Ni2Pd2Au (space group P4/mmm) by r²SCAN => mean atomic volume 14 Å³ per atom
AlGeBi (space group Cc) by r²SCAN => mean atomic volume 29 Å³ per atom